Computed values

According to TM, hexagonal hafnium diboride (under uniaxial strain of -1.5% in the [11-20] direction) has a density of electronic states g(E) within roughly 0.2 eV on either side of the Fermi level of 0.091 states/eV per atom, an E(ε) − E(0) of 4.269 meV atom⁻¹ and a stress along the uniaxial loading direction (positive for tension) of -9.421 GPa. According to DFT-PBEsol, BaB2GeO6 [R-3] (under uniaxial strain of -0.75% in the [0001] direction) has a low-frequency dielectric constant of 10.6. According to DFT (LDA), Sn2SiGeSe6 [P21] has a hole conductivity effective mass (directional harmonic mean) of 0.867 mₑ. At the GAM level, AlLu [Pm-3m] shows a V/N of 21.3 Å^3/atom. According to Stillinger-Weber (force field), Hg4SSeTe2 [P-42m] has a V/N of 30.0 Å^3/atom. According to DFT-r2SCAN, Sc2Co3Ga [R-3m] (-0.5% uniaxial strain along [1-100]) has a frequency of the lowest Γ-point optical mode (negative values denote imaginary frequencies) of 85.17 1/cm. At the MACE-MPA-0 (machine-learned potential) level, Hf3TaC4 [Pm-3m] shows a frequency of the lowest Γ-point optical mode (negative values denote imaginary frequencies) of 130.4 1/cm. At the DFT-PBEsol level, NiPtHf2Ge2 [P-4m2] shows a computed minimum vertical band gap of 0.647 eV. At the DFT-r2SCAN level, ordered In0.25Al0.75N [Amm2] (biaxially strained by +3% in the (001) plane) shows a lattice parameter along the a axis of 3.288 Å, a b of 6.613 Å, a unit-cell edge length c of 8.750 Å, a ρ_calc of 4.395 g/cm³, an average nearest-neighbor distance of 1.932 Å and a shortest bond length from N to its first coordination sphere of 1.870 Å. According to DFT-HSE06, CoIr [Fddd] has a V/N of 13.3 Å^3/atom. According to DFT-PBEsol, ZnPbS2 [Pmn21] has a computed minimum vertical band gap of 1.761 eV. At the SCAN0 level, La2ZnSiO6 [R-3] shows a computed band gap of 6.85 eV.